Calculated properties

Task: estimate the r2SCAN+rVV10 result for Al4Cd7CaAs4S8 (R3m).
Answer: mass density 4.51 g cm⁻³, energy above the lowest-energy combination of other phases 28 meV per atom and cohesive energy 3.49 eV/atom

Q: What does r2SCAN+rVV10 give for CuIn4O12H9 (P1)?
A: The mass density is 4.92 g cm⁻³, the energy above the lowest-energy combination of other phases is 41 meV per atom and the cohesive energy is 4.04 eV/atom.

Task: estimate the r2SCAN result for PdHf5Ca (P2_1/m).
Answer: mass density 10.80 g cm⁻³, energy above the lowest-energy combination of other phases 240 meV per atom, cohesive energy 5.42 eV/atom and electronic DOS g(E_F) 0.85 per eV per atom

Q: What does r2SCAN+rVV10 give for La2W2O9 (P-1)?
A: The mass density is 7.59 g cm⁻³ and the cohesive energy is 6.99 eV/atom.

Q: What does r2SCAN give for La2V2Ge3 (Cmcm)?
A: The mass density is 6.52 g cm⁻³, the energy above the lowest-energy combination of other phases is 116 meV per atom, the cohesive energy is 4.72 eV/atom and the electronic DOS g(E_F) is 0.54 per eV per atom.

Task: estimate the r2SCAN result for VMn6C3 (P63mc).
Answer: mass density 6.95 g cm⁻³, energy above the lowest-energy combination of other phases 148 meV per atom, cohesive energy 4.72 eV/atom and electronic DOS g(E_F) 0.45 per eV per atom

Task: estimate the r2SCAN result for Cr2InSi (P-1).
Answer: mass density 6.37 g cm⁻³, energy above the lowest-energy combination of other phases 50 meV per atom, cohesive energy 3.61 eV/atom and electronic DOS g(E_F) 0.45 per eV per atom

Task: estimate the r2SCAN+U result for Cr3NaO8 (C2/m).
Answer: mass density 3.24 g cm⁻³ and energy above the lowest-energy combination of other phases -22 meV per atom